Crystal, Space group, System, Method, Remark, Result, experiment
aluminum adatom on free-standing single-layer 1T-ZrS2, -, -, r2SCAN+rVV10 + SOC, such values missed their lab check, (1+/2+) defect level above the top of the valence band 0.82 eV; (1+/2+) defect level below the bottom of the conduction band 0.67 eV; ε(+2/+1) − E_vac -5.93 eV, -
Mn on Mo's site in free-standing monolayer 2H-MoTe2, -, -, r2SCAN+rVV10 + SOC, such values missed their lab check, (2−/1−) defect level above the top of the valence band 1.47 eV; (2−/1−) defect level below the bottom of the conduction band -0.44 eV; ε(-1/-2) − E_vac -3.47 eV, -
Cu_Hf in free-standing monolayer 1T-HfS2, -, -, r2SCAN+rVV10, such values missed their lab check, (2−/1−) defect level above the top of the valence band 1.27 eV; (2−/1−) defect level below the bottom of the conduction band 0.36 eV; ε(-1/-2) − E_vac -5.44 eV, -
H adsorbed on free-standing single-layer SnO, -, -, dielectric-dependent range-separated hybrid r2SCAN, one charge is never the lowest in HSE06 (negative U); such values missed their lab check, (0/1+) defect level above the top of the valence band 3.23 eV; (0/1+) defect level below the bottom of the conduction band 2.39 eV; ε(+1/0) − E_vac -3.82 eV; (1−/0) defect level above the top of the valence band 2.57 eV; (1−/0) defect level below the bottom of the conduction band 3.05 eV; ε(0/-1) − E_vac -4.48 eV, -
C_Te defect in a free-standing 2H-WTe2 monolayer, -, -, dielectric-dependent range-separated hybrid r2SCAN, the defect holds the carrier little better than the perfect sheet does; such values missed their lab check, (2−/1−) defect level above the top of the valence band 1.96 eV; (2−/1−) defect level below the bottom of the conduction band -0.06 eV; ε(-1/-2) − E_vac -3.24 eV, -
Nb_Mo–V_S complex in free-standing monolayer 2H-MoS2, -, -, HSE06, such values missed their lab check, (0/1+) defect level above the top of the valence band -0.19 eV; (0/1+) defect level below the bottom of the conduction band 2.41 eV; ε(+1/0) − E_vac -6.57 eV; (1−/0) defect level above the top of the valence band 0.87 eV; (1−/0) defect level below the bottom of the conduction band 1.36 eV; ε(0/-1) − E_vac -5.51 eV, -
alpha-GeSe, -, aluminum at the germanium position, DD-RSH-CAM, a charge may not be stable; this method missed its lab check, (0/1+) defect level above the top of the valence band 0.57 eV; (0/1+) defect level below the bottom of the conduction band 0.72 eV; (1−/0) defect level above the top of the valence band 0.68 eV; (1−/0) defect level below the bottom of the conduction band 0.61 eV, -
monoclinic HfO2, No. 14, chromium interstitial, HSE06, a lower state may be missing; less sure for a partly filled d or f shell; a charge may not be stable; the host's gap may be too narrow; this method missed its lab check, (0/1+) defect level above the top of the valence band 5.11 eV; (0/1+) defect level below the bottom of the conduction band 0.57 eV; (1−/0) defect level above the top of the valence band 5.35 eV; (1−/0) defect level below the bottom of the conduction band 0.33 eV, -
ZrSiO4, No. 141, gallium at the zirconium position, DD-RSH-CAM, this method missed its lab check, (1−/1+) defect level above the top of the valence band 2.00 eV; (1−/1+) defect level below the bottom of the conduction band 5.97 eV, -
Si, -, substitutional selenium, r2SCAN with HSE06 band edges, -, (1+/2+) defect level above the top of the valence band 0.44 eV; (1+/2+) defect level below the bottom of the conduction band 0.70 eV; (0/1+) defect level above the top of the valence band 0.84 eV; (0/1+) defect level below the bottom of the conduction band 0.30 eV, "Si (Fd-3m): defect level below the conduction band 306.7 meV (for Se, double donor, 0/+, isolated, ground state 1s(A1)), defect level below the conduction band 0.3 eV (for Se, double donor, D0 to D+, DLTS), defect level below the conduction band 300 meV (for Se, donor, thermal ionisation energy), defect level below the conduction band 0.3 eV (for Se, donor, neutral substitutional Se (B-center), DLTS)"
an adatom of F on free-standing monolayer 2H-MoSe2, -, -, r2SCAN+rVV10, such values missed their lab check, (0/1+) defect level above the top of the valence band 0.20 eV; (0/1+) defect level below the bottom of the conduction band 1.37 eV; ε(+1/0) − E_vac -5.38 eV; (1−/0) defect level above the top of the valence band 0.71 eV; (1−/0) defect level below the bottom of the conduction band 0.86 eV; ε(0/-1) − E_vac -4.87 eV, -
GaP, -, "phosphorus vacancy, in its lowest form at each charge", DD-r2SCAN, not checked against measurements, "(1−/1+) defect level above the top of the valence band 1.16 eV; dε(+1/-1)/dP, referenced to the VBM -43 meV/GPa; pressure coefficient of EC − ε(+1/-1) 25 meV/GPa", -
sapphire (Al2O3), -, "copper interstitial, in its lowest form at each charge", HSE06, not checked against measurements, "(1+/2+) defect level above the top of the valence band 2.82 eV; dε(+2/+1)/dP, referenced to the VBM -8 meV/GPa; pressure coefficient of EC − ε(+2/+1) 59 meV/GPa", -
Ti_ad on free-standing ML 2H-WS2, -, -, r2SCAN+rVV10 + SOC, such values missed their lab check, (1+/2+) defect level above the top of the valence band -0.27 eV; (1+/2+) defect level below the bottom of the conduction band 1.98 eV; ε(+2/+1) − E_vac -5.99 eV, -
HfZrO4, No. 2, "tungsten at the hafnium position, an ordered alloy", HSE06, "spin-orbit coupling matters here, and is left out; less sure for a partly filled d or f shell; a charge may not be stable; the carriers may be the host's own; the host's gap may be too narrow", (2−/1−) defect level above the top of the valence band 5.44 eV; (2−/1−) defect level below the bottom of the conduction band 0.00 eV, -
rhombohedral Bi2Te3, -, carbon at the bismuth position, G0W0@r2SCAN + r2SCAN+rVV10 relaxation energies, "spin-orbit coupling matters here, and is left out; not converged with the cell's size; not checked against measurements", (1−/0) defect level above the top of the valence band 0.62 eV, -
AlN, -, "carbon–germanium defect pair (C_N–Ge_Al), in its lowest form at each charge", HSE06, not checked against measurements, "(2−/0) defect level above the top of the valence band 5.39 eV; dε(0/-2)/dP, referenced to the VBM 26 meV/GPa; pressure coefficient of EC − ε(0/-2) 18 meV/GPa", -
anatase TiO2, No. 141, copper interstitial, G0W0@r2SCAN + r2SCAN relaxation energies, a lower state may be missing; less sure for a partly filled d or f shell; the host's gap is unsure; not converged with the cell's size; not checked against measurements, (2+/3+) defect level above the top of the valence band 1.20 eV, -
MgO, Fm-3m, "P on O's site, net spin 1 μB at charge 0 and 0 μB at charge -1", DD-r2SCAN, -, (1−/0) defect level above the top of the valence band 4.27 eV; (1−/0) defect level below the bottom of the conduction band 4.35 eV, -
CuAu-I GaAlAs2, -, "tantalum interstitial, an ordered alloy", DD-RSH-CAM, "a lower state may be missing; spin-orbit coupling matters here, and is left out; less sure for a partly filled d or f shell; this method missed its lab check", (1+/2+) defect level above the top of the valence band 0.97 eV; (1+/2+) defect level below the bottom of the conduction band 1.06 eV; (0/1+) defect level above the top of the valence band 1.39 eV; (0/1+) defect level below the bottom of the conduction band 0.64 eV; (1−/0) defect level above the top of the valence band 1.89 eV; (1−/0) defect level below the bottom of the conduction band 0.14 eV, -
intralayer Pt interstitial in free-standing monolayer 2H-WSe2, -, -, r2SCAN+rVV10 + SOC, the same atoms are lower as another defect; such values missed their lab check, (0/1+) defect level above the top of the valence band -0.20 eV; (0/1+) defect level below the bottom of the conduction band 1.61 eV; ε(+1/0) − E_vac -5.29 eV; (1−/0) defect level above the top of the valence band 1.32 eV; (1−/0) defect level below the bottom of the conduction band 0.09 eV; ε(0/-1) − E_vac -3.77 eV, -
β-Si3N4, -, "palladium at the silicon position, net spin 3 μB at charge -1 and 2 μB at charge -2", HSE06, the spin is unsure, (2−/1−) defect level above the top of the valence band 2.66 eV; (2−/1−) defect level below the bottom of the conduction band 3.11 eV, -
interstitial O in amorphous In-Ga-Zn-O with an In:Ga:Zn atomic ratio of 3:1:1, -, "at a site where it rests at charge 0 as a peroxide ion, with O bonded to Ga at 1.89 Å, In at 2.23 Å, and O bonded to Zn at 2.03 Å, In at 2.24 Å", HSE06, "a learned potential made the glass; not checked against measurements, and a related check on crystals missed; one site in one model", (2−/0) defect level above the top of the valence band 1.83 eV, -
cubic BAs, F-43m, interstitial C, HSE06, a lower state may be missing; this method missed its lab check, (0/1+) defect level above the top of the valence band 0.79 eV; (0/1+) defect level below the bottom of the conduction band 1.04 eV; (1−/0) defect level above the top of the valence band 1.03 eV; (1−/0) defect level below the bottom of the conduction band 0.80 eV, -
AlSb, -, lanthanum at the aluminum position, G0W0@r2SCAN + r2SCAN+rVV10 relaxation energies, "spin-orbit coupling matters here, and is left out; less sure for a partly filled d or f shell; a charge may not be stable; not converged with the cell's size; not checked against measurements", (0/1+) defect level above the top of the valence band -0.09 eV, -
3C-SiC, No. 216, tin at the carbon position, r2SCAN with HSE06 band edges, an unsure finite-size correction, (2+/3+) defect level above the top of the valence band 0.32 eV; (2+/3+) defect level below the bottom of the conduction band 1.91 eV, -
hexagonal La2O3, No. 164, "aluminum–vacancy defect pair (Al_La–V_O), in its lowest form at each charge", r2SCAN, its two charges lie on unlike sites or axes; not checked against measurements, "(0/1+) defect level above the top of the valence band 3.72 eV; dε(+1/0)/dP, referenced to the VBM 7 meV/GPa; pressure coefficient of EC − ε(+1/0) -5 meV/GPa", -
InAl7N8, No. 8, "silicon interstitial, an ordered alloy", r2SCAN with HSE06 band edges, a lower state may be missing; not converged with the cell's size; an unsure finite-size correction; the host's gap may be too narrow, (0/2+) defect level above the top of the valence band 3.39 eV; (0/2+) defect level below the bottom of the conduction band 1.14 eV, -
Al_i in amorphous CaMgSi2O6, -, mean over cells' lowest sites, DD-PBE0 on r2SCAN geometries, not checked against measurements; a learned potential made the glass, (1+/3+) defect level above the top of the valence band 5.13 eV, -
wurtzite BeO, -, sulfur at the oxygen position, r2SCAN with HSE06 band edges, an unsure finite-size correction; the carriers may be the host's own; a charge may not be stable; the host's gap may be too narrow, (3+/4+) defect level above the top of the valence band 0.53 eV; (3+/4+) defect level below the bottom of the conduction band 9.04 eV; (2+/3+) defect level above the top of the valence band 0.62 eV; (2+/3+) defect level below the bottom of the conduction band 8.94 eV, -
monoclinic ZrO2, -, boron at the zirconium position, r2SCAN with HSE06 band edges + a polaron self-interaction correction, the host's gap may be too narrow; the carriers probably lie mostly on the host's atoms; this method missed its lab check, (1−/0) defect level above the top of the valence band 1.05 eV; (1−/0) defect level below the bottom of the conduction band 4.16 eV, -
N on O's site in amorphous InGaZnO4, -, "at an O site originally bonded to Zn at 1.92 Å, Zn at 1.95 Å, In at 2.09 Å, Zn at 2.22 Å", HSE06, "a learned potential made the glass; not checked against measurements, and a related check on crystals missed; one site in one model", (1−/1+) defect level above the top of the valence band 1.81 eV, -